DFT results

Q: What does DFT-r2SCAN give for Sr2Ir2In3Sn in #8?
A: The ρλ figure of merit along the worst transport axis is 36.1 ×10⁻¹⁶ Ω m².